Calculated properties

When a $\mathrm{V_{Ti}}^{0}$ center (site 1 of 2) in Cu$_2$Ti$_3$O$_8$ in No. 12 (26-atom cell) is calculated with r2SCAN (remark: not the ground state), the average nearest-neighbor outward relaxation at the defect site is 0.165 Å and the largest displacement of a host atom is 0.288 Å.

We ran r2SCAN on a neutral Sn vacancy in BaCuSn in P63/mmc (24-atom cell) and found that its average nearest-neighbor outward relaxation at the defect site is 0.265 Å and its largest displacement of a host atom is 0.265 Å.

We ran r2SCAN on a $\mathrm{V_{Mg}}^{0}$ center (site 2 of 2) in Mg$_3$MoN$_4$ in No. 12 (48-atom cell) and found that its average nearest-neighbor outward relaxation at the defect site is 0.100 Å and its largest displacement of a host atom is 0.172 Å.

When a $\mathrm{Ti_{Pt}}^{0}$ center (site 1 of 2) in TiPt$_3$Se$_8$ in No. 164 (36-atom cell) is calculated with r2SCAN+D3(BJ), the average nearest-neighbor outward relaxation at the defect site is 0.061 Å and the largest displacement of a host atom is 0.091 Å.

We ran rVV10 on a $\mathrm{S_{In}}^{0}$ center (1-fold site) in In$_2$SiS$_3$ in No. 2 (36-atom cell) and found that its average nearest-neighbor outward relaxation at the defect site is -1.074 Å and its largest displacement of a host atom is 1.491 Å.

When a neutral Se vacancy (site 1 of 4) in Sn3Ge5Se5Te3 in Cm (32-atom cell) is calculated with r2SCAN+rVV10, the average nearest-neighbor outward relaxation at the defect site is -0.143 Å and the largest displacement of a host atom is 0.807 Å.

We ran r2SCAN on a $\mathrm{V_{Cu}}^{0}$ center in Hf$_2$TiCu$_4$Si$_4$ in No. 12 (33-atom cell) and found that its average nearest-neighbor outward relaxation at the defect site is -0.091 Å and its largest displacement of a host atom is 0.147 Å.

When a $\mathrm{Zn_{Ag}}^{0}$ center in BaAgZn$_2$ in No. 160 (32-atom cell) is calculated with r2SCAN, the average nearest-neighbor outward relaxation at the defect site is -0.046 Å and the largest displacement of a host atom is 0.108 Å.

When a $\mathrm{In_{Cu}}^{0}$ center in TiPdCuIn in No. 216 (32-atom cell) is calculated with r2SCAN, the average nearest-neighbor outward relaxation at the defect site is 0.106 Å and the largest displacement of a host atom is 0.111 Å.

We ran r2SCAN on a $\mathrm{Zn_{Mg}}^{0}$ center in MgZnSnO$_4$ in No. 74 (28-atom cell) and found that its average nearest-neighbor outward relaxation at the defect site is 0.003 Å and its largest displacement of a host atom is 0.011 Å.

We ran r2SCAN on a neutral O vacancy (next to 2 Mg and 2 Zn) in MgCdZn2O4 in Pmm2 (32-atom cell) and found that its average nearest-neighbor outward relaxation at the defect site is -0.062 Å and its largest displacement of a host atom is 0.195 Å.

When a neutral Se vacancy (site 5 of 8) in HgZn7Se8 in Pm (32-atom cell) is calculated with r2SCAN, the average nearest-neighbor outward relaxation at the defect site is -0.228 Å and the largest displacement of a host atom is 1.666 Å.

When a $\mathrm{V_{Pt}}^{0}$ center (site 4 of 5) in Pt$_{12}$Pd$_3$Ga in No. 123 (32-atom cell) is calculated with r2SCAN, the average nearest-neighbor outward relaxation at the defect site is -0.045 Å and the largest displacement of a host atom is 0.115 Å.

We ran r2SCAN on a $\mathrm{V_{In}}^{0}$ center (7-fold site) in Rh$_3$In$_4$ in No. 166 (28-atom cell) and found that its average nearest-neighbor outward relaxation at the defect site is 0.030 Å and its largest displacement of a host atom is 0.144 Å.

We ran r2SCAN on a neutral N-on-P antisite (site 2 of 2) in B6N3P2As in P3m1 (48-atom cell) and found that its average nearest-neighbor outward relaxation at the defect site is -0.204 Å and its largest displacement of a host atom is 0.228 Å.

We ran r2SCAN on a neutral Sb vacancy (site 2 of 2) in Al5P2Sb3 in Imm2 (30-atom cell) and found that its average nearest-neighbor outward relaxation at the defect site is -0.366 Å and its largest displacement of a host atom is 0.686 Å.

We ran r2SCAN on a $\mathrm{Ti_{Mg}}^{0}$ center in MgAg$_2$TiSe$_4$ in No. 82 (32-atom cell) and found that its average nearest-neighbor outward relaxation at the defect site is -0.025 Å and its largest displacement of a host atom is 0.064 Å.

When a $\mathrm{V_{S}}^{0}$ center in Ag$_3$TaSSe$_3$ in No. 160 (32-atom cell) is calculated with r2SCAN, the average nearest-neighbor outward relaxation at the defect site is -0.587 Å and the largest displacement of a host atom is 0.854 Å.

When a $\mathrm{V_{O}}^{0}$ center (site 2 of 4) in W$_2$ReO$_9$ in No. 65 (24-atom cell) is calculated with r2SCAN, the average nearest-neighbor outward relaxation at the defect site is 0.179 Å and the largest displacement of a host atom is 0.360 Å.

We ran PBEsol on a $\mathrm{V_{Ba}}^{0}$ center (14-fold site) in Ba$_2$AlSiP in No. 2 (30-atom cell) and found that its average nearest-neighbor outward relaxation at the defect site is -0.071 Å and its largest displacement of a host atom is 0.333 Å.

We ran r2SCAN on a $\mathrm{V_{Sn}}^{0}$ center in SnGe$_5$ in No. 164 (36-atom cell) and found that its average nearest-neighbor outward relaxation at the defect site is -0.492 Å and its largest displacement of a host atom is 0.556 Å.

We ran HSE06 on a $\mathrm{V_{Cd}}^{0}$ center (site 3 of 5) in PbCd$_5$S$_3$Se$_3$ in No. 8 (36-atom cell) and found that its average nearest-neighbor outward relaxation at the defect site is 0.103 Å and its largest displacement of a host atom is 0.288 Å.

We ran r2SCAN on a neutral Ga vacancy (next to 3 As and 1 Sb) in Ga2B4As3Sb3 in P3m1 (36-atom cell) and found that its average nearest-neighbor outward relaxation at the defect site is -0.285 Å and its largest displacement of a host atom is 0.356 Å.

When a $\mathrm{Al_{Ni}}^{0}$ center in CoNi$_2$CuAl$_4$ in No. 166 (32-atom cell) is calculated with r2SCAN (remark: doubtful: the result may have an error that comes from the set-up or the analysis), the average nearest-neighbor outward relaxation at the defect site is 0.034 Å.